r2SCAN+rVV10 predicts that the reaction Hf-O + HBr → Hf-Br + H-O of one molecule with one Hf-O bond in amorphous phase of HfSiO4 (at one 1.95 Å bond picked for a low product, with the attacked Hf bonded to 6 O, and the leaving O to 2 Hf at an angle of 107° to the bond, before the molecule comes) (remark: a learned potential made the glass) has an atoms-in-molecules (AIM) charge on the Hf undergoing attack of 2.58 e and a Bader charge on the leaving O atom of -1.21 e. r2SCAN ΔSCF on r2SCAN+rVV10 geometries predicts that an O atom (bonded to 2 Ge of the surface) of reacted O3 (split into O (on Ge) and O2 (on Ge)) on Ge(100)-(2×1), with one OH and one H on each dimer, and every OH on the same side of the row (coverage 0.78 per nm²) (remark: not checked against measurements; other products may be lower) has an O 1s BE shift (reference: O attached to O in O3 vapor) of -6.72 eV, an O 1s core-level shift in the initial-state approximation (referenced to O bonded to O in gas-phase O3) of -3.16 eV and a final-state part of ΔBE(O 1s) vs. O bonded to O in O3(g) of -3.56 eV. r2SCAN ΔSCF on HSE06 geometries gives a C atom (bonded to 1 H at 1.09 Å and 3 Si at 1.86 to 1.90 Å; bonded to the added H; 2.2 Å into the 4H-SiC from the interface) at a Si vacancy with added 2 H (charge 0; 2.1 Å into the 4H-SiC from the interface) in a stack of SiO2-covered 4H-SiC(11-20) (remark: atoms' shifts narrowly missed their lab check; one small model of the interface) a C 1s chemical shift relative to the same atom in the absence of the defect of -0.03 eV. r2SCAN on r2SCAN+rVV10 geometries gives a C atom (bonded to 3 H and O) of intact adsorbed Hf(MeCp)2Me(OMe) on a-Al2O3 (7.2 OH/nm²) (coverage 0.45 per nm²) (remark: one small patch, and a learned potential made the glass; the surface is metastable, as it has a lower form; a bond of the surface opens) a ground-state Bader charge of C of 0.51 e, a q_Bader(C) with the core hole (hole charge included) of -0.57 e and an adsorbate's uptake of Bader electrons in response to core ionisation (overstates the charge transfer) of 0.08. GGA-PBEsol gives the band of the symmetric Si-C stretch of CH3 bonded to Si (one mode per cell) at the reacting site after the step O-H* + SiMe3(NMe2) → O-SiMe3* + HNMe2 on hydroxylated bixbyite Y2O3(111), with 3.1 bridging OH per nm² (1.9 nm² cell) (remark: the product may have lower forms) an average length of the bonds undergoing the stretching vibration of 1.885 angstrom. LAK on r2SCAN geometries predicts that a Zn atom (neighbours O at 1.97, 1.99, 2.01 and 2.13 Å; nearest metal Zn at 2.85 Å; 2.23 Å from the defect) at interstitial H (charge +1; as a hydroxyl; nearest metals Zn at 2.2 Å, In at 2.6 Å, In at 2.7 Å, In at 2.7 Å and In at 2.9 Å) in amorphous In-Zn oxide (In:Zn = 1:1) (remark: such values missed their lab check; a learned potential made the glass) has a QCC C_Q for Zn-67 of 10.7 MHz and an EFG asymmetry parameter η of 0.65. RPBE//rev-vdW-DF2 predicts that the dissociation of Al(CH3)2Cl* into Al(CH3)Cl* and CH3* on the Al-terminated Al3Ta(110) slab precovered by CH3O at 8.6 per nm² (1.4 nm² cell) (remark: the layer has a lower arrangement that the search missed; the surface itself rearranges; the layer rearranges into a higher form than its reference, and a lower one may exist) has an energy of the activated complex relative to the reactant in the gas phase of 2.73 eV. HSE06 ΔSCF on r2SCAN geometries gives a Ga atom (neighbours O at 1.83, 1.87, 1.89 and 1.93 Å; nearest metal Zn at 2.76 Å) in amorphous ternary oxide containing gallium and zinc in a mole ratio of 1 to 2 (defect-free, quenched sample 7) (remark: not checked against measurements; a learned potential made the glass) a Ga 2p BE shift vs. mean Ga BE of the defect-free film of 0.41 eV. HSE06 on r2SCAN geometries predicts that an O atom (bonded to 4 Zn; 2.92 Å from the defect) at interstitial H (charge -1; as H on metal; nearest metals Zn at 1.6 Å, Zn at 1.8 Å, Zn at 2.5 Å, In at 2.9 Å and Zn at 3.3 Å) in amorphous ternary oxide containing indium and zinc in a mole ratio of 1 to 2 (remark: such values missed their lab check; a learned potential made the glass; usually not the lowest form at this charge) has a C_Q(¹⁷O) of -1.64 MHz. r2SCAN+rVV10 predicts that the band of the antisymmetric N-H stretch of weakly hydrogen-bonded NH2 bonded to Si (one mode per cell) at the reacting site before the step N-HfCl(NH2)2* + NH3 → N-Hf(NH2)3* + HCl (earlier: HfCl4 binds at N-H and loses Cl as HCl, then NH3 replaces the grafted group's Cl with NH2, releasing HCl (twice)) on β-Si3N4(0001) with 6.0 NH2 and 6.0 NH per nm² (1.5 nm² cell) has an average length of the bonds undergoing the stretching vibration of 1.012 angstrom, a Cartesian harmonic force constant k coupling the two atoms along their bond of 41.5 eV/Å² and a d(H···N) of 2.29 angstrom. RPBE gives Mo at the coincidence interface of Ru(0001) with N-terminated wurtzite AlN(000-1) (one solute atom per 0.76 nm², matched at 4:3 surface cells, rotated by 30°, AlN strained by 0.5% and 0.5%) (remark: not checked against measurements; an idealized interface, with no sites tried inside the AlN) a solute segregation energy to the lowest-energy site from a substitutional site in bulk Ru (negative if bound) of -0.54 eV. DD-r2SCAN gives Cr substituting for Si (Cr_Si) in Si2N2O (Cmc2_1) (net spin 2 μB at charge 0 and 3 μB at charge -1) (remark: such values missed their lab check) a full width at half maximum of the emission band at 0 K for electron capture at charge 0 of 0.64 eV and an emission bandwidth at 0 K for hole capture by a center of charge -1 of 0.64 eV. r²SCAN gives a substitutional In impurity (In_Re) in Re (P6_3/mmc) an In Bader charge of 0.33 e, a μ(In) of 0 μ_B, a defect relaxation volume of 4.1 Å³ and a d_min(In-Re) of 2.80 angstrom. LAK on r2SCAN+rVV10 geometries gives 2H-MoS2 (P63/mmc) with Cl on 1.56% of the S sites (5.8×10²⁰ cm⁻³) (bulk layered crystal, periodic array of neutral dopants, at the undoped r2SCAN+rVV10 lattice, site symmetry m, no spin-orbit coupling) (remark: not checked against measurements; another form is close in energy, and other methods may prefer it) a calculated mean energy of the in-gap dopant band (majority spin, VBM = 0) of 0.57 eV, a calculated lowest energy of the dopant-induced majority-spin band in the gap, referenced to the top of the valence band of 0.53 eV, a calculated energy above Ev of the top of the majority-spin impurity band in the band gap of 0.61 eV, an occupied fraction of the impurity-derived majority-spin gap states of 100 %, a Cl site-projected character of the majority-spin impurity band (IB) within the bandgap of 9 % and a proportion of the impurity-induced majority-spin gap states on the chlorine atom's nearest neighbours of 63 %. HISS gives H interstitial adjacent to the In-terminated InP(001)/HfO2 interface (4.3 Å into the amorphous HfO2 from interface 1, the upper cation-terminated (001) face of InP against HfO2, bonded to 1 O at charge +1, bonded to 3 Hf at charge -1, Fermi level at the VBM of InP, against H2 molecules) (remark: one site in one model; includes a wider rearrangement of the stack; not checked against measurements) an E^f (q = +1) of -1.83 eV. RPBE//rev-vdW-DF2 predicts that SiHI2 adsorbed on the Si-terminated (10-12) face of NbSi2 after preadsorption of 3.9 N(CH3)2 species per nm² (1.53 nm² cell) (remark: the same calculation in rev-vdW-DF2 missed its lab check on clean surfaces; the surface itself rearranges; a bond is so stretched that an adsorbate may be little more than its pieces; the layer rearranges into a higher form than its reference, and a lower one may exist; an adsorbed state may be short-lived) has a formation energy E_f with respect to gaseous HI, SiH4 and H2 of 0.05 eV and a shift in adsorption energy vs. the clean surface (positive if weaker) of 1.55 eV. ωB97M-V/SMD//B3LYP-D4 gives the H3PO4-induced splitting of the Si–N bond in a water-solvated silicon nitride cluster (Si(NHSiH3)(NH2)2-NH2) (3 further explicit waters, etchant at 1 mol/L, associative path) (remark: this method missed its lab check) a ΔG(IM2) relative to isolated reactants (adduct, T = 25 °C) of -16.3 kJ mol⁻¹. r2SCAN with semicore states gives an O atom (bonded to 3 In and 1 Zn at 1.92 to 2.28 Å) in amorphous ternary oxide containing indium and zinc in a mole ratio of 1 to 3 (defect-free, quenched sample 7) (remark: such values missed their lab check; a learned potential made the glass) a C_Q(¹⁷O) of -1.77 MHz. HISS gives substitutional Cl at the O site in a-InGaZnO with In:Ga:Zn = 3:1:1 (remark: a learned potential made the glass; not checked against measurements; some of the neutral vacancies are shallow in r2SCAN, and may ionise in a larger cell) a standard deviation over sites of the Fermi level, counted upwards from the conduction band minimum, at which the ion takes two electrons and parts into a neutral O vacancy and a distant ion (charge +1) of 0.38 eV. harmonic transition-state theory on r2SCAN+rVV10//rev-vdW-DF2 gives the reaction Ru(EtCp)(dmpd)* → Ru(cyclo[C(CHCH3)CHCHCHCH])(dmpd)* + H* on Ru(0001) precovered with 7.5 CO per nm² (1.59 nm² cell, dmpd: 2,4-dimethylpentadienyl) (remark: the same calculation in rev-vdW-DF2 missed its lab check on clean surfaces' barriers; any barrier to entering the layer is left out; may be too fast, as any rise to the separated fragments isn't counted) a log10(sr) at 300 °C, with sr the reactive sticking coefficient without blocking by the layer of 0.0. HSE gives the H-Al pair (H_i–Al_Ti) in rutile TiO2 (P4_2/mnm) (charge +1, spin 1/2, about C1 symmetry, nucleus: O with 1 Al at 1.94 Å and 2 Ti at 2.14 to 2.16 Å, with the most spin) a ¹⁷O isotropic hyperfine coupling constant of -52.9 MHz, a ¹⁷O dipolar hyperfine coupling T (A∥ = a_iso + 2T) of -130 MHz, a CQ(¹⁷O) of -14.1 MHz, an EFG asymmetry parameter η of 0.09, a net unpaired spin inside the atomic Voronoi polyhedron of 0.875 electrons and an atomic s spin population ρs (PAW sphere) of 0.013 electrons. RPBE//rev-vdW-DF2 gives dissociation of adsorbed MoOBr2 into MoOBr* and Br* on Si-terminated Mo5Si3(110) an activation energy (Ea) relative to the adsorbed reactant state of 0.74 eV. r2SCAN on r2SCAN+rVV10 geometries predicts that a surface Al atom (bonded to 6 Al, and to W of the adsorbate; level with the adsorbate-free surface's top heavy atom) beside the adsorbed product of the step WCl4* → WCl3* + Cl* (earlier: WCl5 dissociates at its bond to Cl) on adsorbate-free Al (111) facet (coverage 0.91 per nm²) (remark: the product may have lower forms) has a ground-state Bader charge of Al of 0.68 e and a q_Bader(Al) with the core hole (hole charge included) of -1.00 e. harmonic transition-state theory on r2SCAN+rVV10//rev-vdW-DF2 predicts that SiH2I2* scission to SiHI2* + H* on Si-terminated PtSi (011) (axis convention b < a < c) precovered by 15.8 Si nm⁻² (1.58 nm² cell) (remark: the same calculation in rev-vdW-DF2 missed its lab check on clean surfaces' barriers; the search may have missed a lower arrangement of the layer) has a log10 of the rate constant of the forward reaction in s⁻¹ at 200 °C of 7.9, a log10 of the rate constant of the forward reaction in s⁻¹ at 300 °C of 8.7, a log10 of the rate constant of the forward reaction in s⁻¹ at 400 °C of 9.3 and a common logarithm of the reaction probability per molecule striking the surface from the gas at 300 °C of -3.0.